DFT results

Formula & Case & Functional & Remark & Result \\
\hline
SnH$_4$ adsorbed on the clean Cu(111) surface & coverage 1.14 per nm², reacted: split into SnH2 (on Cu) and 2 × H (on Cu), 2 Sn-H bonds opened & vdW-DF2 & the same calculation in r2SCAN+rVV10 missed its lab check & adsorption energy with surface reaction, referenced to the gas-phase molecule (exothermic negative) -0.57 eV \\
otherwise clean Si(001)-(2×1) surface & reaction GeH2* → GeH* + H* (decomposition of an adsorbed fragment; the group's H moves to a surface Si atom that is bonded to its site) bridging neighbouring atoms of two dimers in one row (Si and Si), cell cross-section 2.36 nm² parallel to the surface & HSE06-D3(BJ)//r²SCAN+rVV10 & not checked against measurements; a state with two lone dangling bonds may have a lower, spin-polarized form & reaction energy (ΔE$_{rxn}$) -0.03 eV \\
a-In–Ga–Zn–O with cation ratio In:Ga:Zn = 3:1:1 & O atom (bonded to 2 In and 1 Ga; 3.00 Å from the defect) at an O vacancy (charge +2; the missing O was bonded to 3 In; nearest metals In at 2.6 Å, In at 2.6 Å, In at 2.7 Å, In at 3.1 Å and In at 3.5 Å) & LAK on r²SCAN geometries & such values missed their lab check; a learned potential made the glass & ¹⁷O quadrupolar coupling constant C_Q 4.17 MHz \\
W (110), bare & reaction Hf(NMe2)4 → Hf(NMe2)3* + NMe2* (Hf(NMe2)4 = tetrakis(dimethylamido)hafnium) at a full inhibitor layer of (diethylamino)trimethylsilane (bound by SiMe3(NEt2) → SiC7H18N* + ½ H2; 2.0 per nm²), cell footprint 1.48 nm² & optB88-vdW//r²SCAN+rVV10 & not checked against measurements; an unconfirmed saddle; other bonds change too; the inhibitors move aside, over an unknown barrier & E$_{TS}$ relative to the separated reactants 1.24 eV; change in transition-state energy on inhibition, inhibited minus uninhibited, most favourable site on each surface 4.20 eV \\